Calculated properties

According to DFT (r2SCAN), trigonal RbLiZnF6 [P312] (-1.5% axial strain in the [0001] direction) has a lowest optical phonon at the zone centre (negative if imaginary) of 61.65 cm⁻¹.